Simulation summary

Compound; Symmetry; System; experiment; Method; Remark; Result
O₆PtSrTe; P312; under biaxial strain of -4.5% in the (0001) plane, other dimensions fixed; -; HSE06; -; calculated band gap 4.6 eV
Sr2GeSe4; Ama2; -0.75% biaxial strain in the (001) plane; -; GGA-PBEsol; -; static permittivity 12
PdSn2; Fm-3m; +3% uniaxial strain along [001]; unstrained PdSn2 (phase not stated): band gap 0 eV (a metal, no gap); HSE06; -; calculated band gap 0.0 eV
P₂SbSeY₄; P2/m; -; -; GGA-PBEsol; -; elastic Debye temperature 361.1 K
AlGeNi₂; P4/mmm; -; -; r²SCAN+rVV10; doubtful: the cell and its end members may not have kept one structure; energy of mixing from NiAl and NiGe in the Pm-3m structure -27.27 meV/atom
CsHS; P2₁/m; -; -; TPSS; -; volume 33 Å³ per atom
Mo₃V₂; R3̄m; -; -; PET-OMat-S (machine-learned potential); -; lowest optical phonon at the zone centre (negative if imaginary) 201.1 cm⁻¹
Be₃S₂Se₂Zn; R3m; -; -; HSE06; -; calculated smallest direct gap 3.817 eV
Li2TeSeO6F2; Cm; -; -; r²SCAN+D3(BJ); -; energy of formation -1.4 eV per atom
BaTa2As2O11; R-3m; -2.4% biaxial strain in the (11-20) plane; -; HSE06; -; calculated band gap 4.4 eV
TaP; I41md; -1.6% uniaxial strain along [110]; -; SG4; -; volume 15 Å³ per atom
Be₂HgS₄Zn; P4̄2m; (001) in-plane biaxial strain of +1%; -; LDA; -; "energy relative to the unstrained cell 1.025 meV/atom; mean in-plane stress, positive in tension 1.042 GPa"